DFT results

tetragonal P42/nmc ZrO2 co-doped with Al on 3.12% of cation sites and H on 1.56% of anion sites, relaxed lattice parameters and positions (zero stress), one Zr31AlO63H SQS, no configurational averaging | r²SCAN+rVV10 | mean BEC of Al 3.24 e | mean BEC of Zr 5.42 e | mean BEC of O -2.70 e | mean BEC of H -0.98 e